compound, space group, system, theory, remark, result
Pb3ZnSSe3, Amm2, at 1 GPa, HSE06, -, computed band gap 0.82 eV
carbon dioxide, "P4₂/mnm, #136", pressure: 1 GPa, DD-r2SCANH, -, computed band gap 11.76 eV
Sc₄Bi₃Te, "Cmmm, #65", -, PET-OMat-S (machine-learned potential), -, lowest optical phonon at the zone centre (negative if imaginary) 38.32 cm⁻¹
TiPt₃Al₅, "Imm2, #44", "[100] axis strained by +3%, remaining dimensions unchanged", r²SCAN, doubtful, energy relative to the unstrained cell 10.31 meV/atom